First-principles data

Compound	System	Method	Remark	Initial-state part of BE(O 1s) − BE(substrate O 1s) [eV]
amorphous Al2O3 with 7.2 F per nm²	O atom (bonded to H and O, and to Al of the surface) of intact adsorbed H2O2, coverage 0.90 per nm²	r2SCAN ΔSCF on r2SCAN+rVV10 geometries	its lab check passed, but had no case like this; one small patch, and a learned potential made the glass; the surface is metastable, as it has a lower form; a bond of the surface opens	3.38